Simulation summary

compound & symmetry & system & method & remark & result \\
\hline
calcium silver magnesium oxide (CaAg₄MgO₄) & P1̄ & - & r²SCAN & the magnetic order is undecided & largest atomic moment 0.40 μB; magnetisation 0.00 T; size of the spin polarisation at Fermi level 0.00 %; lead of parallel spins over the best other order -1 meV per magnetic atom \\
Ga4Si5O15 & C2 & no spin & r²SCAN & - & formation energy -2.58 eV per atom \\
lithium tin arsenide (LiSn₂As₂) & R3̄m & - & rev-vdW-DF2 & - & formation energy -0.23 eV per atom \\
Li₅BeMn₂N₃S & Pc & transition: Néel & HSE06 fit to orders & - & mean-field Néel temperature by the fit to orders in HSE06 2512 K; Curie-Weiss temperature by the fit to orders in HSE06 -3808 K \\